Computed values

Formula	System	Method	Remark	Transition-state energy (relative to the separated reactants) [eV]	Activation barrier (from the adsorbed state) [eV]
OH-terminated amorphous SiO2 (4.1 OH nm⁻²)	reaction [C5H13O2Si]* + Mo(cht)(CO)3 → [C5H13O2Si]Mo(cht)(CO)2* + CO (Mo(cht)(CO)3 = tricarbonyl(cycloheptatriene)molybdenum) at a full inhibitor layer of trimethoxy(propyl)silane (bound by Si(nPr)(OMe)3 + H* → SiC5H13O2* + CH4O; 2.8 per nm²), 1.45 nm² periodic slab model	HSE06-D3(BJ)//r²SCAN+rVV10	not checked against measurements; an unconfirmed saddle; one patch of a glass that a learned potential made; the slab has a lower form	1.33	1.96